When V substituting for Re in cubic ReO3 in Pm-3m (1 in 8) is calculated with r²SCAN, the lattice constant a is 3.752 Å, the avg. dopant–NN distance (6 neighbors) is 1.885 Å and the change in average atomic volume is -1.034 %.
When the neutral phosphorus vacancy in BaPtP in P2<sub>1</sub>3 (supercell of 24 atoms) is calculated with PW91, the mean density of states in a window of roughly ±0.4 eV centred on E<sub>F</sub> is 0.406 states/eV per atom.
We ran MACE-MPA-0 (machine-learned potential) on carbon on the nitrogen site (next to 2 Hf and 4 Ti) in HfTi<sub>5</sub>N<sub>6</sub> in P-1 (1 out of 12) and found that its ΔE<sub>sub</sub> is 1.51 eV.
When silicon on the arsenic site (site 4 of 4) in ordered Ga<sub>0.5</sub>Al<sub>0.5</sub>As in P1 (1 out of 16) is calculated with PET-MAD-S 1.6 (machine-learned potential), the ΔE<sub>sub</sub> is 1.63 eV.
We ran GGA-PBE on a neutral sulfur vacancy defect (Vac_S) (next to 1 Hf and 2 Ta) in TaHfS2Se2 in Pm (supercell of 24 atoms) and found that its mean density of states in a window of roughly ±0.4 eV centred on E<sub>F</sub> is 0.328 states/eV per atom.
We ran GGA-PBE on the hexagonal Na<sub>3</sub>Sb(0001) surface in P6<sub>3</sub>/mmc (film thickness 19.1 Å) and found that its surface energy per unit area is 0.26 J m⁻².
We ran vdW-DF on tellurium on the selenium site in NbWS<sub>2</sub>Se<sub>2</sub> in P-6m2 (1 out of 8) (remark: doubtful: it includes the strain energy of another functional's geometry) and found that its ΔE<sub>sub</sub> is 0.88 eV.
When a neutral As vacancy (site 2 of 3) in Mg3As2 in P42/nmc (40-atom cell, Mg-rich) is calculated with AM05 (remark: doubtful: it includes the strain energy of another functional's geometry), the formation enthalpy is 1.73 eV.
We ran vdW-DF-cx on silicon on the gallium site (site 3 of 4) in ordered GaSe<sub>0.75</sub>S<sub>0.25</sub> in P3m1 (x_Si = 25%) (remark: doubtful) and found that its total magnetic moment per cell is 0.125 μB and its maximum local spin moment is 0.024 μB.
We ran HSE06@PBE on a sheet of HfZrSe4 in P21/m (2 layers) (remark: doubtful: the step to a band edge, which was taken from another method's bands, may not hold here) and found that its calculated band gap is 1.14 eV.
When Bi substituting for Cd in CdZnS2 in P-4m2 (under -1.5% of biaxial strain in the (001) plane, 1 in 8) is calculated with PBE+D3 (remark: doubtful: it includes the strain energy of another functional's geometry), the ΔE<sub>sub</sub> is 2.60 eV.
We ran r²SCAN on TiMo<sub>3</sub>S<sub>8</sub> in P-6m2 (remark: doubtful: it includes the strain energy of another functional's geometry) and found that its enthalpy of formation is -1.08 eV atom⁻¹.
When ordered Sc<sub>0.4</sub>In<sub>0.2</sub>Al<sub>0.4</sub>N in R3m is calculated with DFT-LDA, the B<sub>0</sub> is 231 GPa.
We ran GGA-PBE on ordered TiSi<sub>0.5</sub>Sn<sub>0.5</sub> in Pmn2<sub>1</sub> and found that its enthalpy of formation is -0.38 eV atom⁻¹.
When the ordered AlIn<sub>0.5</sub>Ga<sub>0.5</sub>O<sub>3</sub>(10-10) surface in P-3m1 (film thickness 5.4 Å) is calculated with HSE06@PBE, the calculated band gap is 3.44 eV.
We ran GGA-PBEsol on ordered Hg<sub>0.75</sub>Zn<sub>0.25</sub>Se<sub>0.25</sub>S<sub>0.25</sub>Te<sub>0.5</sub> in Cm and found that its density ρ is 7.441 g/cm³, its mean NN distance is 2.565 Å, its lattice constant a is 14.48 Å, its unit-cell parameter b is 4.311 Å, its lattice parameter c is 7.509 Å and its angle β between the conventional lattice vectors a and c is 100.3 deg.